Simulation summary

HSE06 gives tetragonal Ti3Mo2Al [P4/mmm] (remark: without LO-TO splitting) a highest-frequency Γ mode without LO–TO splitting of 326 cm⁻¹.